Simulation summary

At the HSE06@PBE level, AlNO4 (I-4) shows a calculated energy gap of 8.02 eV.
According to LDA, ScAlN2 (P3m1) (+2.4% uniaxial strain along [11-20]) has a calculated energy gap of 3.08 eV.
According to r2SCAN, trigonal ordered Ga0.5Al0.5N (P3m1) (P3m1 ordered phase, 38% dissimilar pairs) has a calculated energy gap of 3.37 eV.
According to HSE06, a two-dimensional structure of ScFeCl6 (scandium iron chloride) (ε_biax = +2% in plane) has a calculated energy gap of 3.15 eV.
At the PBEsol level, cubic ordered PtIn1.25Ga0.75 (P-43m) shows a calculated energy gap of 0.00 eV.
At the WC level, rhombohedral Co-Pt-Sn compound CoPt3Sn4 (R3m) shows a calculated energy gap of 0.00 eV.
At the HSE03 level, orthorhombic HfO8Si2Ti (Immm) shows a calculated energy gap of 2.70 eV.
At the HSE06@PBE level, monoclinic zinc pyroarsenate (Zn2As2O7) (C2/m) shows a calculated energy gap of 4.10 eV.
At the HSE06 level, tetragonal Mn6IrPtN2 (manganese iridium platinum nitride) (P4/mmm) (remark: doubtful) shows a calculated energy gap of 0.00 eV.
According to BLYP, monoclinic Al2BN4Sc (Pm) has a calculated energy gap of 2.21 eV.
According to PBE, tetragonal lutetium orthotantalate (LuTaO4) (P-4m2) has a calculated energy gap of 1.98 eV.
According to HSE06, monoclinic HfZrTi2O8 (hafnium zirconium titanium oxide) (P2) has a calculated energy gap of 4.44 eV.